Computed values

| crystal | symmetry | theory | K0 [GPa] |
|---|---|---|---|
| ZrZn11 | I41/amd | r2SCAN meta-GGA | 107 |
| L21 Ni2HfAl | - | DFT (PBEsol) | 174 |
| Mn2Fe5Al | No. 139 | r2SCAN meta-GGA | 143 |
| Bi12In3WO28 | No. 1 | r2SCAN meta-GGA | 92 |
| Cd2AlSbSe2 | No. 156 | r²SCAN+rVV10 | 55 |
| Ta3S2 | No. 39 | r2SCAN meta-GGA | 129 |
| Hf3Te | No. 129 | r2SCAN meta-GGA | 47 |
| Sb4As2Se3 | No. 12 | r²SCAN+rVV10 | 33 |
| LaIr3Ge2 | No. 191 | r²SCAN+rVV10 | 201 |
| In8BiAs7 | No. 216 | r²SCAN+rVV10 | 56 |
| Gd3In | No. 221 | r2SCAN meta-GGA | 48 |
| GdAlSi | No. 109 | r2SCAN meta-GGA | 90 |
| La2Be2O5 | No. 15 | r2SCAN meta-GGA | 153 |
| Ca3Al2O6 | No. 139 | r²SCAN+rVV10 | 153 |
| Cs2Pt3Se4 | No. 69 | r²SCAN+rVV10 | 28 |
| 1T-SiTe2 | - | r²SCAN+D4 | 31 |
| CaNiSiN | No. 129 | r2SCAN meta-GGA | 127 |
| BaGaBi2 | No. 66 | r²SCAN+rVV10 | 38 |
| ordered GaSb0.75As0.25 | No. 121 | r2SCAN meta-GGA | 57 |
| BiInO2 | No. 194 | r²SCAN+rVV10 | 130 |
| BiCuTe2 | No. 62 | r²SCAN+D4 | 40 |
| CrCoGe | No. 194 | r2SCAN meta-GGA | 164 |
| orthorhombic YCoO3 | - | r2SCAN meta-GGA | 220 |
| Ba6Au3Sb | Amm2 | r2SCAN meta-GGA | 24 |